crystal	case	method	remark	result
thermal ALD of TiAl on Al-terminated γ-TiAl(110) from Ti(N(CH3)2)4, then Al(CH3CH(CH2)CH3)3	doses: 10 Pa for 2 s then 100 Pa for 10 s, with 5 s purges	a mean-field microkinetic model on r²SCAN+rVV10//rev-vdW-DF2 (worse than guessing on published processes)	this model missed its lab check; the model has no sink for the precursor's carbon, so any that stays limits growth; saturation is unsure, as dense layers rebuild the surface; the slab's lower magnetic state isn't used; growth, with solid TiN favoured; the co-reactant alone keeps depositing its own metal; not yet steady	net Al growth per cycle (200 °C) 0.16 atoms/nm²; net Ti growth per cycle (200 °C) 0.16 atoms/nm²
thermal ALD of RuAl on Al-terminated RuAl(100) from RuO4, then AlH3(N(CH3)3)	doses: 10 Pa for 2 s then 100 Pa for 10 s, with 5 s purges	a mean-field microkinetic model on RPBE//rev-vdW-DF2 (worse than guessing on published processes)	this model missed its lab check; saturation is unsure, as dense layers rebuild the surface; no growth of RuAl, with solid Al2O3 favoured; that may be false, as this functional puts deposition too far uphill; not yet steady	net Al growth per cycle (100 °C) 0.0051 atoms/nm²; net Ru growth per cycle (100 °C) 0.00 atoms/nm²
thermal atomic layer deposition of Al3Ti from TiF4, followed by Al(CH3)2Cl and then H2, on the Al-terminated Al3Ti(110) surface	doses: 10 Pa for 2 s then 100 Pa for 10 s then 100 Pa for 10 s, with 5 s purges	a mean-field microkinetic model on optB88-vdW//rev-vdW-DF2 (worse than guessing on published processes)	this model missed its lab check; saturation is unsure, as dense layers rebuild the surface; no growth of Al3Ti, with solid TiC favoured; that may be false, as this functional puts deposition too far uphill; a gap in growth may be false, as a full layer can jam in the model	net Al growth per cycle (200 °C) -0.026 atoms/nm²; net Ti growth per cycle (200 °C) -0.0085 atoms/nm²
thermal ALD of CuAl2 on Al-terminated θ-CuAl2(001) from [CuI]3, then Al(CH3CH(CH2)CH3)3	doses: 10 Pa for 2 s then 100 Pa for 10 s, with 5 s purges	a mean-field microkinetic model on rev-vdW-DF2 (worse than guessing on published processes)	this model missed its lab check; growth from the precursor alone may be false; saturation is unsure, as dense layers rebuild the surface; unlimited, CVD-like growth from an endless supply of gas, off the film's composition; the amount may depend on the film's assumed reach; the co-reactant alone keeps depositing its own metal	net Al growth per cycle (200 °C) 550000 atoms/nm²; net Cu growth per cycle (200 °C) 99 atoms/nm²
thermal ALD of IrAl on Al/Ir-terminated IrAl(110) from IrCp(CO)2, then AlI3, then H2	doses: 10 Pa for 2 s then 100 Pa for 10 s then 100 Pa for 10 s, with 5 s purges	a mean-field microkinetic model on rev-vdW-DF2 (worse than guessing on published processes)	this model missed its lab check; the model has no sink for the precursor's carbon, so any that stays limits growth; by-products leave only because the model's crowding weakens their binding; self-limited growth	net Al growth per cycle (200 °C) 2.0 atoms/nm²; net Ir growth per cycle (200 °C) 2.0 atoms/nm²; net Al growth per cycle (300 °C) 2.1 atoms/nm²; net Ir growth per cycle (300 °C) 2.1 atoms/nm²
thermal ALD of Al3Sc on Al/Sc-terminated Al3Sc(111) from Sc(MeCp)3, then Al(N(CH3)2)3, then H2	doses: 10 Pa for 2 s then 100 Pa for 10 s then 100 Pa for 10 s, with 5 s purges	a mean-field microkinetic model on rev-vdW-DF2 (worse than guessing on published processes)	this model missed its lab check; growth from the precursor alone may be false; the precursor already loosens a ligand as it lands; the model has no sink for the precursor's carbon, so any that stays limits growth; saturation is unsure, as dense layers rebuild the surface; no growth of Al3Sc, with solid AlN favoured; that may be false, as this functional puts deposition too far uphill	net Al growth per cycle (200 °C) 0.00 atoms/nm²; net Sc growth per cycle (200 °C) 0.00 atoms/nm²
thermal ALD of RhAl on Al/Rh-terminated RhAl(110) from RhCp(CO)2, then AlH(CH3)2	doses: 10 Pa for 2 s then 100 Pa for 10 s, with 5 s purges	a mean-field microkinetic model on rev-vdW-DF2 (worse than guessing on published processes)	this model missed its lab check; the model has no sink for the precursor's carbon, so any that stays limits growth; the cycles deposit an excess of the co-reactant's metal, off the film's composition, with solid C favoured; the co-reactant alone keeps depositing its own metal	net Al growth per cycle (400 °C) 2400 atoms/nm²; net Rh growth per cycle (400 °C) 0.28 atoms/nm²
thermal-mode ALD of Al3Ta, step 1 TaI5, step 2 Al(CH3)3, on the Al-terminated Al3Ta(110) growth surface	doses: 10 Pa for 2 s then 100 Pa for 10 s, with 5 s purges	a mean-field microkinetic model on optB88-vdW//rev-vdW-DF2 (worse than guessing on published processes)	this model missed its lab check; growth from the precursor alone may be false; saturation is unsure, as dense layers rebuild the surface; self-limited growth, off the film's composition, with solid TaC favoured; not yet steady; the outcome rests on a by-product's vapour pressure, which is very unsure	net Al growth per cycle (200 °C) 0.00 atoms/nm²; net Ta growth per cycle (200 °C) 0.32 atoms/nm²